According to r2SCAN, Y2Ti2O7 (P21) has a shear modulus G of 85 GPa and an E-modulus of 218 GPa.
According to r2SCAN+rVV10, LaAlAs2 (P21/c) has a magnetic moment per atom of 0.00 μ_B/atom.
At the r2SCAN+rVV10 level, SnZnSiO<sub>5</sub> (Pnna, no. 52) shows a magnetic moment per atom of 0.00 μ_B/atom.
According to r2SCAN, CaZnHf2N4 (R3m) has a theoretical density of 8.56 g/cm3 and a cohesion energy of 5.90 eV atom⁻¹.
At the HSE06 level, K2O (Pnma) shows a calculated bandgap energy of 3.66 eV.
At the r2SCAN level, TlCo<sub>2</sub>Th (Pmma, no. 51) shows a magnetic moment per atom of 0.00 μ_B/atom.
At the r2SCAN level, Be<sub>4</sub>MgCaP<sub>4</sub> (P2/m, no. 10) shows a magnetic moment per atom of 0.00 μ_B/atom.
According to r2SCAN, Al<sub>3</sub>Be<sub>14</sub>Mn<sub>2</sub> (P-6m2, no. 187) has a magnetic moment per atom of 0.00 μ_B/atom.